DFT results

crystal	system	functional	remark	result
the hcp Ru(0001) / Nb-terminated A15 Nb3Al(001) junction	listed from the bottom up, matched at 17:4 surface cells, strained by up to 1.6%, each crystal's close-packed rows turned from the last one's by 7°	r2SCAN meta-GGA	an idealized interface	interlayer spacing (between the lower Ru and the upper Nb3Al) 0.42 Å; shortest Ru-Al distance (between the lower Ru and the upper Nb3Al) 2.57 Å; shortest Ru-Nb distance (between the lower Ru and the upper Nb3Al) 2.52 Å
the CsCl-type RuAl(110) / 4 atomic planes of Mo2N (fcc metal with ordered N in half of its octahedral holes)(001) / CsCl-type RuAl(110) junction	listed from the bottom up, matched at 7:5:7 surface cells, strained by up to 1.2%, each crystal's close-packed rows turned from the last one's by 9° then 9°	r2SCAN meta-GGA	an idealized interface	interlayer spacing (between the Mo2N and the upper RuAl) 2.28 Å; shortest N-Al distance (between the Mo2N and the upper RuAl) 3.36 Å; shortest N-Ru distance (between the Mo2N and the upper RuAl) 2.13 Å; shortest Mo-Al distance (between the Mo2N and the upper RuAl) 2.55 Å; shortest Mo-Ru distance (between the Mo2N and the upper RuAl) 2.28 Å
two MnP-type NiSi(010) crystals separated by 7 atomic planes of rock-salt TaN(111) with Ta termination	listed from the bottom up, matched at 3:10:3 surface cells, strained by up to 2.3%, each crystal's close-packed rows turned from the last one's by 7° then 7°	r2SCAN meta-GGA	an idealized interface; a lower structure may exist	interlayer spacing (between the lower NiSi and the TaN) 2.10 Å; shortest Si-N distance (between the lower NiSi and the TaN) 3.38 Å; shortest Si-Ta distance (between the lower NiSi and the TaN) 2.51 Å; shortest Ni-N distance (between the lower NiSi and the TaN) 3.28 Å; shortest Ni-Ta distance (between the lower NiSi and the TaN) 2.56 Å
CsCl-type RuAl(110) / 4 atomic planes of rock-salt TiN(001) / CsCl-type RuAl(110) junction	listed from the bottom up, matched at 7:10:7 surface cells, strained by up to 0.9%, each crystal's close-packed rows turned from the last one's by 9° then 9°	r2SCAN meta-GGA	an idealized interface; a lower structure may exist	interlayer spacing (between the TiN and the upper RuAl) 2.44 Å; shortest N-Al distance (between the TiN and the upper RuAl) 2.44 Å; shortest N-Ru distance (between the TiN and the upper RuAl) 2.12 Å; shortest Ti-Al distance (between the TiN and the upper RuAl) 2.81 Å; shortest Ti-Ru distance (between the TiN and the upper RuAl) 2.25 Å